{"formula": "K6O", "sg": "I4/mmm", "case": "(001) surface", "xc": "r²SCAN", "E_surf [J/m2]": 0.12}